## a free-standing (101) film of 8 cation layers cut from polar orthorhombic (Pca21) Hf0.5Zr0.5O2, polar axis c, Hf and Zr in alternate planes, in-plane lattice relaxed, with areas as cut, bare, faces named by its polarization as cut
r²SCAN+rVV10 results
remark: not checked against measurements; the film left that phase as it relaxed, and what it became depends on the search
⟨d<sub>M</sub>–O⟩ for μ_2-O at the positive polar surface: 2.01 angstrom
average Bader charge of 2-fold coordinated O on the positive polar surface: -1.26 e
⟨d<sub>M</sub>–O⟩ for μ_3-O at the positive polar surface: 2.11 angstrom
average Bader charge of 3-fold coordinated O on the positive polar surface: -1.31 e

## freestanding HfO<sub>2</sub> membrane with (111) faces and 5 cation layers, derived from the polar oIII polymorph (Pca2_1), biaxially strained by -1.5%, bare surfaces, polar axis [001]
r²SCAN+rVV10 results
remark: not checked against measurements
⟨d<sub>M</sub>–O⟩ for μ_2-O at the positive polar surface: 2.01 angstrom
average Bader charge of 2-fold coordinated O on the positive polar surface: -1.29 e
⟨d<sub>M</sub>–O⟩ for μ_3-O at the positive polar surface: 2.15 angstrom
average Bader charge of 3-fold coordinated O on the positive polar surface: -1.34 e
⟨d<sub>M</sub>–O⟩ for μ_4-O at the positive polar surface: 2.16 angstrom
average Bader charge of 4-fold coordinated O on the positive polar surface: -1.34 e

## a free-standing (110) film of 8 cation layers cut from polar orthorhombic (Pca21) ZrO2, polar axis c, 2×1 cell, bare
r²SCAN+rVV10 results
remark: not checked against measurements
average bond length of 2-fold coordinated surface O: 2.01 angstrom
Bader partial charge averaged over surface oxygen atoms bridging 2 cations: -1.26 e
average bond length of 3-fold coordinated surface O: 2.12 angstrom
Bader partial charge averaged over surface oxygen atoms bridging 3 cations: -1.32 e